First-principles data

Crystal; Space group; Theory; Volume [Å³/atom]
CsGe2I5; C2/m; r2SCAN+rVV10; 40
InSn4Sb7; P21/m; r2SCAN+rVV10; 29
trigonal Sr2H2O; P-3m1, #164; DFT-HSE06; 16
monoclinic AgCu3P8; P21, #4; DFT-r2SCAN; 17